When rhombohedral La$_2$CoNiO$_6$ (space group R$\bar{3}$, No. 148) (+2.4% shear strain between [11-20] and [1-100]) is calculated with MACE-MPA-0 (machine-learned potential), the min. optical phonon freq. at Γ (imag. as negative) is 37.52 cm⁻¹.